Calculated properties

Calculations on Pt on Si's site in α-quartz SiO2 (P3221) (charge +1, spin 1/2, about C2 symmetry, nucleus: Pt with 4 O at 1.83 to 1.89 Å, part of the defect and with the most spin) with r2SCAN on HSE06 geometries (remark: transition-metal guests' couplings missed their lab check; the ground state is unsure; much of the isotropic part may be the PAW potential's error; the orbital term is left out, and may be large; in a test radical the isotropic part was over 25% off the all-electron value) yield an A<sub>iso</sub>(¹⁹⁵Pt) of -507 MHz.
Calculations on wz-Al<sub>0.67</sub>Sc<sub>0.33</sub>N with Si and compensating vacancies on 12.5% and 4.17% of the cation lattice sites, respectively (stress-free, one quasi-random Al24Sc16Si6N48 cell, single domain) with PBEsol (remark: not checked against measurements) yield an elastic stiffness C<sub>11</sub> of 271 GPa, an elastic stiffness C<sub>12</sub> of 133 GPa, an elastic stiffness C<sub>13</sub> of 115 GPa, an elastic stiffness C<sub>33</sub> of 200 GPa and an elastic stiffness C<sub>44</sub> of 87 GPa.
Calculations on Al substituting on the Si site at the (211) twin interface in C11b-type MoSi<sub>2</sub> (one solute atom per 0.85 nm²) with r2SCAN (remark: not checked against measurements) yield an energy change on moving the solute from a substitutional site in bulk MoSi<sub>2</sub> to the most stable segregation site of -0.67 eV.
Calculations on an H atom (neighbours Ga at 1.61 Å (which has 4 O), Ga at 1.75 Å (4 O); nearest O at 2.38 and 2.44 Å) at an O vacancy holding one H (charge 0; as H on metal; the missing O was bonded to 3 Ga; nearest metals Ga at 1.6 Å, Ga at 1.9 Å, Ga at 2.3 Å, Ga at 3.4 Å and Ga at 3.6 Å) in indium gallium oxide (amorphous, 1 In per 5 Ga) with LAK on r2SCAN geometries (remark: not checked against measurements; a learned potential made the glass; this form is never the stable one in HSE06) yield a ¹H isotropic hyperfine coupling constant of 10.9 MHz, a smallest-magnitude eigenvalue of the ¹H hyperfine matrix of 9.4 MHz, a ¹H hyperfine coupling tensor principal component (intermediate in magnitude) of 10.1 MHz and a strongest principal hyperfine coupling to the hydrogen-1 nucleus of 13.3 MHz.